Simulation summary

Within r²SCAN, F6NaTcTl (space group #163) is found to have an electron density of states mass of 36 m_e, an effective density of conduction states at 300 K of 5.5e+21 per cm³, a distance to the next conduction band of its spin of 0.01 eV, a hole mass of 25 m_e, a hole density of states mass of 19 m_e and an effective density of valence states at 300 K of 2e+21 per cm³.
Within r²SCAN, PuCu<sub>2</sub>Na<sub>2</sub>S<sub>4</sub> (space group C2/m) is found to have an electron density of states mass of 11 m_e, an effective density of conduction states at 300 K of 8.9e+20 per cm³, a distance to the next conduction band of its spin of 0.02 eV, a hole mass of 1.6 m_e, a hole density of states mass of 3.5 m_e and an effective density of valence states at 300 K of 1.7e+20 per cm³.
MnCa<sub>3</sub>O<sub>4</sub> (space group C2/m) was studied in r²SCAN+U, where its electron density of states mass equals 1.4 m_e, its effective density of conduction states at 300 K equals 4.1e+19 per cm³, its distance to the next conduction band of its spin equals 0.41 eV, its hole mass equals 8.4 m_e, its hole density of states mass equals 14 m_e and its effective density of valence states at 300 K equals 1.3e+21 per cm³.
ZnBa<sub>2</sub>F<sub>6</sub> (space group I4/mmm) was studied in r²SCAN, where its electron density of states mass equals 0.60 m_e, its effective density of conduction states at 300 K equals 1.2e+19 per cm³, its distance to the next conduction band equals 1.28 eV, its hole mass equals 4.7 m_e, its hole density of states mass equals 11 m_e and its effective density of valence states at 300 K equals 9.2e+20 per cm³.